time-dependent LDA run on Ba2EuS6 (space group C2) finished: main EELS peak energy (TDDFT) = 22.8 eV
time-dependent LDA run on B4 Os1 Re1 (space group Pmma, #51) finished: main EELS peak energy (TDDFT) = 28.4 eV
time-dependent r2SCAN run on Ge3 La1 V1 (space group P63/mmc, #194) finished: main EELS peak energy (TDDFT) = 16.4 eV
time-dependent LDA run on Br2 Mg1 (space group Pnma, #62) finished: main EELS peak energy (TDDFT) = 18.2 eV
time-dependent LDA run on V4C3H (space group R-3m, #166) finished: main EELS peak energy (TDDFT) = 25.7 eV
time-dependent LDA run on BeB2C (space group R-3m) finished: main EELS peak energy (TDDFT) = 23.6 eV
time-dependent LDA run on Cl6 K2 Mo1 (space group I4/mmm, #139) finished: main EELS peak energy (TDDFT) = 23.2 eV
time-dependent LDA run on Gd1 Rb1 S2 (space group R-3m, #166) finished: main EELS peak energy (TDDFT) = 20.6 eV